Calculated properties

| formula | space group | theory | result |
|---|---|---|---|
| Nb2RhPt | No. 139 | DFT (r2SCAN) | Re εr at 633 nm wavelength -4.2; ε2 at 633 nm 36 |
| SrCu6Al6 | No. 71 | DFT (r2SCAN) | bandwidth of hyperbolic dispersion 0.00 eV; avg. Im ε_inter for λ from 800 to 2500 nm 42 |